First-principles data

[DFT-r2SCAN] Co21B6Sb2 (Fm-3m) (remark: the magnetic order is undecided): net spin moment = 0.86 Bohr magnetons per atom
[DFT-r2SCAN] LiGd2ZnAl2 intermetallic (C2/m): net spin moment = 0.00 Bohr magnetons per atom